r2SCAN+rVV10 run on hydroxylated bixbyite In2O3(111) [3.4 bridging OH nm⁻², 3.4 OH nm⁻² → Br], 1.78 nm² surface cell (remark: from a provisional projection) finished: initial mean ICOHP of intact In–O backbonds, surface In later bonded to 1 added Br = -3.45 eV, mean ICOHP of remaining indium–oxygen back bonds after the modification at surface In attached to 1 added Br = -3.50 eV
r2SCAN+rVV10 run on rearranged hydroxyl-terminated (OH) hexagonal La2O3(0001) slab after HF adsorption at 6.7 molecules nm⁻², 1.20 nm² surface cell (remark: a rebuilt layer, which a real surface needn't reach; from a provisional projection) finished: mean La–O back-bond ICOHP on the unmodified surface (bonds that stay intact, surface La later lifted and bonded to 3 added F) = -3.50 eV, mean ICOHP per surviving La–O back bond on the modified surface (lifted surface La bonded to 3 of the added F atoms) = -3.05 eV
r2SCAN+rVV10 run on initially bare a-InGaZnO4 after replacement of 7.7 O/nm² with Cl (2 Cl per O replaced), 1.16 nm² surface cell (remark: a rebuilt layer, which a real surface needn't reach; from a provisional projection; one patch of a glass that a learned potential made) finished: initial mean ICOHP of intact In–O backbonds, surface In later bonded to 1 added Cl = -4.01 eV, mean ICOHP of remaining indium–oxygen back bonds after the modification at surface In attached to 1 added Cl = -3.87 eV
r2SCAN+rVV10 run on hydroxylated anatase TiO2(001) (4.7 terminal OH nm⁻²) after exchange of 0.8 OH nm⁻² for Br, 1.28 nm² surface cell (remark: a rebuilt layer, which a real surface needn't reach; from a provisional projection) finished: initial mean ICOHP of intact Ti–O backbonds, surface Ti later bonded to 1 added Br = -3.85 eV, mean ICOHP of remaining titanium–oxygen back bonds after the modification at surface Ti attached to 1 added Br = -4.14 eV
r2SCAN+rVV10 run on initially bare surface of amorphous HfO2 with sulfur replacing 2.5 oxygen atoms per square nanometer, 1.20 nm² surface cell (remark: a rebuilt layer, which a real surface needn't reach; from a provisional projection; one patch of a glass that a learned potential made) finished: initial mean ICOHP of intact Hf–O backbonds, surface Hf later bonded to 1 added S = -4.59 eV, mean ICOHP of remaining hafnium–oxygen back bonds after the modification at surface Hf attached to 1 added S = -5.11 eV
r2SCAN+rVV10 run on α-quartz SiO2(0001) after exchange of 7.0 O/nm² for Cl at a Cl:O ratio of 2:1, starting from the bare siloxane termination, 1.44 nm² surface cell (remark: a rebuilt layer, which a real surface needn't reach; from a provisional projection) finished: initial mean ICOHP of intact Si–O backbonds, surface Si later bonded to 1 added Cl = -9.04 eV, mean ICOHP of remaining silicon–oxygen back bonds after the modification at surface Si attached to 1 added Cl = -8.73 eV
r2SCAN+rVV10 run on hydroxylated monoclinic ZrO2(-111), with 4.5 bridging OH per nm², after replacing 3.0 OH per nm² by Cl, 1.33 nm² surface cell (remark: from a provisional projection) finished: initial mean ICOHP of intact Zr–O backbonds, surface Zr later bonded to 1 added Cl = -3.94 eV, mean ICOHP of remaining zirconium–oxygen back bonds after the modification at surface Zr attached to 1 added Cl = -4.08 eV
r2SCAN+rVV10 run on reconstructed, initially clean β-Ga2O3(010) slab with 2 Br substituted for each of 2.9 O atoms per nm², 1.37 nm² surface cell (remark: a rebuilt layer, which a real surface needn't reach; from a provisional projection) finished: initial mean ICOHP of intact Ga–O backbonds, surface Ga later bonded to 1 added Br = -4.54 eV, mean ICOHP of remaining gallium–oxygen back bonds after the modification at surface Ga attached to 1 added Br = -4.57 eV
r2SCAN+rVV10 run on initially bare α-MoO3(010), after replacing 0.8 O per nm² by 2 F each, 1.29 nm² cell (remark: from a provisional projection; the slab may be too thin) finished: initial mean ICOHP of intact Mo–O backbonds, surface Mo later bonded to 1 added F = -5.66 eV, mean ICOHP of remaining molybdenum–oxygen back bonds after the modification at surface Mo attached to 1 added F = -5.77 eV
r2SCAN+rVV10 run on initially bare wurtzite ZnO(10-10) with 4.5 O/nm² each replaced by 2 F, 1.34 nm² surface cell (remark: from a provisional projection) finished: initial mean ICOHP of intact Zn–O backbonds, surface Zn later bonded to 1 added F = -2.10 eV, mean ICOHP of remaining zinc–oxygen back bonds after the modification at surface Zn attached to 1 added F = -2.16 eV
r2SCAN+rVV10 run on hydroxylated MgO(111) surface (13.1 bridging OH per nm²) after substitution of 3.3 OH per nm² with Cl, 0.92 nm² surface cell (remark: from a provisional projection) finished: initial mean ICOHP of intact Mg–O backbonds, surface Mg later bonded to 1 added Cl = -1.42 eV, mean ICOHP of remaining magnesium–oxygen back bonds after the modification at surface Mg attached to 1 added Cl = -1.43 eV
r2SCAN+rVV10 run on HF/hydroxylated Y2O3(111) (bixbyite, 0.5 HF per nm² adsorbed on a surface with 3.1 bridging OH per nm²), 1.94 nm² surface cell (remark: from a provisional projection) finished: initial mean ICOHP of intact Y–O backbonds, surface Y later bonded to 1 added F = -3.33 eV, mean ICOHP of remaining yttrium–oxygen back bonds after the modification at surface Y attached to 1 added F = -3.00 eV